DFT results

reaction Ir(MeCp)(cod)* → Ir(cod)* + (MeCp)* on Ir(211) precovered with 1.1 (MeCp) per nm², 1.82 nm² cell, cod: 1,5-cyclooctadiene; r²SCAN+rVV10//rev-vdW-DF2 (remark: the same calculation in rev-vdW-DF2 missed its lab check on clean surfaces' barriers; it binds differently on the clean surface); transition-state destabilization relative to the clean surface, both energies referenced to the gas (positive = less stable) 0.54 eV
the reaction Si3H8* → SiH3SiH2* + SiH3* on Si-terminated NiSi2(111) precovered with 15.6 Ni per nm², 1.15 nm² cell; r²SCAN+rVV10//rev-vdW-DF2 (remark: the same calculation in rev-vdW-DF2 missed its lab check on clean surfaces' barriers; the barrier may be far too high, as the path may not begin at the reactant's lowest pose; the saddle is mainly another motion than the bond's breaking; it binds differently on the clean surface); transition-state destabilization relative to the clean surface, both energies referenced to the gas (positive = less stable) -3.53 eV
reaction Ni(CH2CHCH2)(Cp)* → Ni(CH2CHCH2)* + (Cp)* on Ni/Si-terminated NiSi(111) precovered with 7.8 Ni per nm², lateral cell area: 1.16 nm²; rev-vdW-DF2 (remark: this method missed its lab check on clean surfaces' barriers; the clean surface was searched harder than the layer; only an estimate, as no saddle converged; it binds differently on the clean surface; the clean surface's value is doubtful); transition-state destabilization relative to the clean surface, both energies referenced to the gas (positive = less stable) -2.06 eV
the reaction HCOOH* → COOH* + H* on Rh(111) precovered with 1.3 (Cp) per nm², 1.57 nm² cell; r²SCAN+rVV10//rev-vdW-DF2 (remark: the same calculation in rev-vdW-DF2 missed its lab check on clean surfaces' barriers; the slab's lower magnetic state isn't used; the clean surface's cell may differ in width; the clean surface's value is doubtful); transition-state destabilization relative to the clean surface, both energies referenced to the gas (positive = less stable) -0.09 eV
H-abstraction step of adsorbed Mo((CH3)3CN)2(N(CH3)2)2 on Mo(321) at an Si areal density of 5.4 nm⁻², yielding Mo(CH3C(CH2)(CH3)N)((CH3)3CN)(N(CH3)2)2* and H*, lateral cell area: 1.67 nm²; rev-vdW-DF2 (remark: this method missed its lab check on clean surfaces' barriers; the clean surface was searched harder than the layer); transition-state destabilization relative to the clean surface, both energies referenced to the gas (positive = less stable) 1.87 eV
H transfer to the surface (SiH2I2* → SiHI2* + H*) on the Si-terminated TaSi2(10-12) slab with a preadsorbed F layer of 15.7 atoms nm⁻², lateral cell area: 1.53 nm²; r²SCAN+rVV10//rev-vdW-DF2 (remark: the same calculation in rev-vdW-DF2 missed its lab check on clean surfaces' barriers; the layer has a lower arrangement that the search missed; the surface itself rearranges; the layer rearranges into a lower form than its reference; the search may have missed a lower arrangement of the layer; may include a further rebuilding of the surface; it binds differently on the clean surface; the clean surface's value is doubtful); transition-state destabilization relative to the clean surface, both energies referenced to the gas (positive = less stable) 1.78 eV
the reaction CH3CH2OH* → CH2CH2OH* + H* on Ru(0001) precovered with 0.6 cymene per nm², 1.59 nm² cell, cymene: p-cymene; rev-vdW-DF2 (remark: this method missed its lab check on clean surfaces' barriers; the clean surface's cell may differ in width); transition-state destabilization relative to the clean surface, both energies referenced to the gas (positive = less stable) 0.18 eV
reaction SiH2I2* → SiH2I* + I* on Ni-terminated δ-Ni2Si(100) (b < a < c) with 22.9 Ni per nm² preadsorbed, lateral cell area: 1.05 nm²; optB88-vdW//rev-vdW-DF2 (remark: the same calculation in rev-vdW-DF2 missed its lab check on clean surfaces' barriers; the saddle is mainly another motion than the bond's breaking; it binds differently on the clean surface; further bonds break past the saddle); transition-state destabilization relative to the clean surface, both energies referenced to the gas (positive = less stable) 0.72 eV
reaction Sc(Me-amd)3* → Sc(CH3NC(CH3)NCH2)(Me-amd)2* + H* on Al/Sc-terminated Al3Sc(111) precovered with 15.3 Al per nm², 2.03 nm² cell, Me-amd: N,N'-dimethylacetamidinate; r²SCAN+rVV10//rev-vdW-DF2 (remark: the same calculation in rev-vdW-DF2 missed its lab check on clean surfaces' barriers; the surface itself rearranges; the layer rearranges into a higher form than its reference, and a lower one may exist; it binds differently on the clean surface); transition-state destabilization relative to the clean surface, both energies referenced to the gas (positive = less stable) 0.51 eV
the reaction CH3CCCCH2* → CH3CC* + CH2C* on Al/Rh-terminated RhAl(110) precovered with 15.8 Al per nm², 1.01 nm² cell; RPBE//rev-vdW-DF2 (remark: the surface itself rearranges; the clean surface was searched harder than the layer; only an estimate, as no saddle converged); transition-state destabilization relative to the clean surface, both energies referenced to the gas (positive = less stable) 0.15 eV
the reaction SiH3Cl* → SiH2Cl* + H* on Si-terminated Mo3Si(110) precovered with 8.9 Si per nm², 1.35 nm² cell; r²SCAN+rVV10//rev-vdW-DF2 (remark: the same calculation in rev-vdW-DF2 missed its lab check on clean surfaces' barriers; it binds differently on the clean surface); transition-state destabilization relative to the clean surface, both energies referenced to the gas (positive = less stable) 1.48 eV
reaction Ti(CH3)2Cp2* → Ti(CH3)2(Cp)* + (Cp)* on Si-terminated C54-TiSi2(111) precovered with 7.7 CH3 per nm², lateral cell area: 1.82 nm²; rev-vdW-DF2 (remark: this method missed its lab check on clean surfaces' barriers; the surface itself rearranges; only an estimate, as no saddle converged; it binds differently on the clean surface); transition-state destabilization relative to the clean surface, both energies referenced to the gas (positive = less stable) 1.78 eV